Calculations on B on Mg's site next to Na on Mg's site in MgO (Fm-3m) (charge +1, spin 1/2, about C1 symmetry, nucleus: Mg with 6 O at 2.02 to 2.15 Å, 2.02 Å from the atom with the most spin) with DFT-HSE06 yield a net spin on the atom (in its Voronoi cell) of -0.005 electrons, a net s spin on the atom (in its PAW sphere) of -0.002 electrons and a net p spin on the atom (in its PAW sphere) of -0.001 electrons.
Calculations on the $\mathrm{Ga_{Hf}}$–$\mathrm{Al_{Hf}}$ pair in ordered Hf$_{0.5}$Zr$_{0.5}$O$_{2}$ (Pc, no. 7) (polar orthorhombic phase, Hf and Zr in alternate (001) planes, charge -1, spin 1/2, about C1 symmetry, nucleus: Hf with 7 O at 2.05 to 2.30 Å, 3.59 Å from the atom with the most spin) with DD-PBE0 on HSE06 geometries (remark: this charge is never the stable one) yield a net spin on the atom (in its Voronoi cell) of 0.001 electrons.
With DFT-HSE06, we obtain for Li on Ga's site next to S on O's site in β-Ga2O3 (C2/m) (charge +1, spin 1/2, on the Ga site with 4 O at a mean 1.84 Å and the O site with 3 Ga at a mean 1.91 Å, about C1 symmetry, nucleus: Ga with 5 O at 1.93 to 2.07 Å and 1 S at 2.38 Å, 2.38 Å from the atom with the most spin) (remark: this charge is never the stable one) a net spin on the atom (in its Voronoi cell) of -0.003 electrons, a net s spin on the atom (in its PAW sphere) of -0.003 electrons and a net p spin on the atom (in its PAW sphere) of -0.004 electrons.
With DFT-HSE06, we obtain for Si on Zr's site next to Y on Zr's site in monoclinic ZrO2 (P21/c) (charge 0, spin 1/2, about C1 symmetry, nucleus: Si with 4 O at 1.63 to 1.69 Å, part of the defect, 3.23 Å from the atom with the most spin) (remark: a lower, rearranged state exists) a net spin on the atom (in its Voronoi cell) of -0.001 electrons.
With DD-PBE0 on HSE06 geometries, we obtain for Ag on In's site in bixbyite In2O3 (Ia-3) (charge +1, spin 1/2, on the In site with 6 O at a mean 2.18 Å, about Ci symmetry, nucleus: Ag with 6 O at 2.04 to 2.24 Å, part of the defect and with the most spin) a net spin on the atom (in its Voronoi cell) of 0.294 electrons.
Calculations on $\mathrm{Ir_{Sn}}$ in cassiterite (SnO$_{2}$) (charge +2, spin 1/2, about D2h symmetry, nucleus: Ir with 6 O at 1.87 to 1.95 Å, part of the defect and with the most spin) with DD-PBE0 on HSE06 geometries yield a net spin on the atom (in its Voronoi cell) of 0.568 electrons.
Calculations on the $\mathrm{Va_{Y}}$–$\mathrm{Va_{O}}$ pair in cubic Y$_{2}$O$_{3}$ (Ia$\bar{3}$, no. 206) (charge 0, spin 1/2, on the Y site with 6 O at a mean 2.28 Å, about C1 symmetry, nucleus: Y with 6 O at 2.19 to 2.32 Å, 2.28 Å from the atom with the most spin) with DFT-HSE06 (remark: this charge is never the stable one) yield a net spin on the atom (in its Voronoi cell) of -0.010 electrons, a net s spin on the atom (in its PAW sphere) of -0.002 electrons, a net p spin on the atom (in its PAW sphere) of -0.006 electrons, a net d spin on the atom (in its PAW sphere) of -0.011 electrons and a net f spin on the atom (in its PAW sphere) of 0.001 electrons.
Calculations on $\mathrm{Y_{Zr}}$ in zircon (ZrSiO$_{4}$) (charge +1, spin 1, about C1 symmetry, nucleus: Si with 4 O at 1.60 to 1.66 Å, 3.54 Å from the atom with the most spin) with DFT-HSE06 yield a net spin on the atom (in its Voronoi cell) of -0.008 electrons, a net s spin on the atom (in its PAW sphere) of -0.003 electrons and a net p spin on the atom (in its PAW sphere) of -0.007 electrons.
With PBEsol on HSE06 geometries, we obtain for $\mathrm{Cr_{Ga}}$ in zinc-blende GaP (F$\bar{4}$3m, no. 216) (charge -2, spin 5/2, about Td symmetry, nucleus: P with 4 Ga at 2.35 to 2.36 Å, 9.74 Å from the atom with the most spin, mean of 12 alike) a net spin on the atom (in its Voronoi cell) of 0.004 electrons.
With r2SCAN on HSE06 geometries, we obtain for the $\mathrm{F_{i}}$–$\mathrm{Ti_{Si}}$ pair in 4H-SiC (4H polytype, charge 0, spin 1/2, on the quasi-cubic site of Si, about Cs symmetry, nucleus: Si with 4 C at 1.81 to 1.96 Å and 1 Ti at 2.58 Å, 2.58 Å from the atom with the most spin) (remark: this charge is never the stable one) a net spin on the atom (in its Voronoi cell) of 0.042 electrons.
Calculations on the $\mathrm{Cu_{i}}$–$\mathrm{Zr_{Si}}$ pair in quartz (SiO$_{2}$) (P3$_{2}$21, no. 154) (charge +2, spin 1/2, about C1 symmetry, nucleus: Cu with 4 O at 1.88 to 2.28 Å, part of the defect and with the most spin) with DD-PBE0 on HSE06 geometries yield a net spin on the atom (in its Voronoi cell) of 0.848 electrons.
With DFT-HSE06, we obtain for the $\mathrm{Co_{i}}$–$\mathrm{Sn_{Si}}$ pair in diamond cubic Si (Fd$\bar{3}$m, no. 227) (charge +1, spin 1, about C2v symmetry, nucleus: Si with 4 Si at 2.36 to 2.39 Å and 1 Co at 2.70 Å, 2.7 Å from the atom with the most spin) a net spin on the atom (in its Voronoi cell) of -0.012 electrons, a net s spin on the atom (in its PAW sphere) of 0.001 electrons, a net p spin on the atom (in its PAW sphere) of -0.008 electrons and a net d spin on the atom (in its PAW sphere) of 0.002 electrons.
With DD-PBE0 on HSE06 geometries, we obtain for $\mathrm{Y_{La}}$ in A-La$_{2}$O$_{3}$ (charge -1, spin 1/2, about Cs symmetry, nucleus: La with 7 O at 2.37 to 2.86 Å, with the most spin) (remark: the defect's images may have set the spin's place) a net spin on the atom (in its Voronoi cell) of 0.087 electrons.
With r2SCAN on HSE06 geometries, we obtain for the $\mathrm{Fe_{Ga}}$–$\mathrm{Ca_{Ga}}$ pair in wurtzite GaN (P6$_{3}$mc, no. 186) (charge 0, spin 2, about Cs symmetry, nucleus: Ga with 4 N at 1.92 to 1.96 Å, 3.25 Å from the atom with the most spin, mean of 2 alike) a net spin on the atom (in its Voronoi cell) of 0.019 electrons.
With r2SCAN on HSE06 geometries, we obtain for the $\mathrm{Mg_{Al}}$–$\mathrm{C_{Al}}$ pair in α-Al$_{2}$O$_{3}$ (R$\bar{3}$c, no. 167) (charge +1, spin 1/2, about C1 symmetry, nucleus: C with 3 O at 1.29 to 1.30 Å, part of the defect, 2.85 Å from the atom with the most spin) a net spin on the atom (in its Voronoi cell) of 0.000 electrons.
Calculations on $\mathrm{Ag_{i}}$ in beta-Si$_{3}$N$_{4}$ (P6$_{3}$/m, no. 176) (charge -2, spin 1/2, about Cs symmetry, nucleus: Si with 4 N at 1.80 to 1.92 Å and 1 Si at 2.37 Å, with the most spin, mean of 2 alike) with DD-PBE0 on HSE06 geometries (remark: this charge is never the stable one) yield a net spin on the atom (in its Voronoi cell) of 0.187 electrons.
With DD-PBE0 on HSE06 geometries, we obtain for Ca on Hf's site next to interstitial H in monoclinic HfO2 (P21/c) (charge 0, spin 1/2, about C1 symmetry, nucleus: Hf with 7 O at 2.07 to 2.16 Å, 2.07 Å from the atom with the most spin) (remark: this charge is never the stable one) a net spin on the atom (in its Voronoi cell) of -0.018 electrons.
With r2SCAN on HSE06 geometries, we obtain for O on As's site next to interstitial H in zinc-blende GaAs (F-43m) (charge +1, spin 1/2, about Cs symmetry, nucleus: As with 4 Ga at 2.45 Å, 6.09 Å from the atom with the most spin, mean of 2 alike) (remark: this charge is never the stable one) a net spin on the atom (in its Voronoi cell) of 0.018 electrons.
Calculations on $\mathrm{Au_{Si}}$ in zinc-blende Si$_{0.5}$Ge$_{0.5}$ (F$\bar{4}$3m, no. 216) (an ordered alloy, charge 0, spin 1/2, about Cs symmetry, nucleus: Si with 4 Ge at 2.39 to 2.40 Å, 4.64 Å from the atom with the most spin, mean of 2 alike) with r2SCAN on HSE06 geometries (remark: not the lowest state that a search found; the ground state is unsure; sensitive to the k-mesh) yield a net spin on the atom (in its Voronoi cell) of 0.026 electrons.
Calculations on $\mathrm{Mn_{Ge}}$ in Ge-I (at the measured lattice, charge -2, spin 5/2, about Td symmetry, nucleus: Ge with 4 Ge at 2.44 to 2.45 Å, 8.0 Å from the atom with the most spin, mean of 12 alike) with DFT-HSE06 yield a net spin on the atom (in its Voronoi cell) of 0.004 electrons and a net p spin on the atom (in its PAW sphere) of 0.002 electrons.
Calculations on the $\mathrm{Si_{Al}}$–$\mathrm{Hf_{Al}}$ pair in wurtzite AlN (charge +1, spin 1/2, about C1 symmetry, nucleus: Hf with 5 N at 2.02 to 2.76 Å, part of the defect and with the most spin) with DFT-HSE06 (remark: sensitive to the k-mesh) yield a net spin on the atom (in its Voronoi cell) of 0.489 electrons, a net s spin on the atom (in its PAW sphere) of 0.004 electrons, a net p spin on the atom (in its PAW sphere) of 0.003 electrons and a net d spin on the atom (in its PAW sphere) of 0.403 electrons.
Calculations on Al on C's site next to Mg on C's site in C (Fd-3m) (charge +1, spin 1, about C3v symmetry, nucleus: C with 4 C at 1.54 to 1.55 Å, 2.52 Å from the atom with the most spin, mean of 3 alike) with r2SCAN on HSE06 geometries yield a net spin on the atom (in its Voronoi cell) of 0.011 electrons.
With r2SCAN on HSE06 geometries, we obtain for $\mathrm{Ag_{Ti}}$ in antiferrodistortive TiSrO$_{3}$ (charge -1, spin 1, about C1 symmetry, nucleus: Ti with 6 O at 1.84 to 2.06 Å, 3.9 Å from the atom with the most spin, mean of 3 alike) (remark: some of the distortion may be the host's own) a net spin on the atom (in its Voronoi cell) of 0.022 electrons.
With DD-PBE0 on HSE06 geometries, we obtain for the $\mathrm{O_{N}}$–$\mathrm{Al_{Si}}$ pair in sinoite (Si$_{2}$N$_{2}$O) (charge +1, spin 1/2, about C1 symmetry, nucleus: Si with 1 O at 1.61 Å and 3 N at 1.70 to 1.78 Å, 1.78 Å from the atom with the most spin) a net spin on the atom (in its Voronoi cell) of -0.003 electrons.